## L10 PdPt
DFT-PBEsol results
N(E) within ~0.4 eV of E_F: 1.518 states/eV per atom
intraband plasma frequency ω_p (isotropic average): 7.778 eV
ω_p (basal plane): 7.922 eV
intraband plasma frequency ω_p (E ∥ c): 7.481 eV
bulk resistivity × MFP, directional mean: 4.033 10⁻¹⁶ Ω m²
basal-plane resistivity scaling figure of merit (ρ_0λ): 3.936 10⁻¹⁶ Ω m²

## TaSi₃C₄ [#156], neutral Si monovacancy (site 2 of 3), 32-atom supercell
DFT-PBEsol results
N(E) within ~0.4 eV of E_F: 0.245 states/eV per atom

## Pt3NiAl6 [P3m1], Hg substituting for Al (site 1 of 6), 16.7% Hg
DFT (r2SCAN) results
N(E) within ~0.4 eV of E_F: 0.272 states/eV per atom

## LaRh3B2 [P6/mmm], neutral B vacancy, 36-atom cell
DFT-PBEsol results
N(E) within ~0.4 eV of E_F: 0.461 states/eV per atom

## Ta₃TiSi₄ [#69]
DFT-PBE results
N(E) within ~0.4 eV of E_F: 0.447 states/eV per atom

## TiTa3C3 [R3m], Nb substituting for Ta (site 1 of 3), 1 in 12
DFT-PBEsol results
N(E) within ~0.4 eV of E_F: 0.420 states/eV per atom

## NiAl₂ [#139]
TPSS results
N(E) within ~0.4 eV of E_F: 0.282 states/eV per atom

## AlB2-type TaB2 [P6/mmm]
r2SCAN+rVV10 results
N(E) within ~0.4 eV of E_F: 0.299 states/eV per atom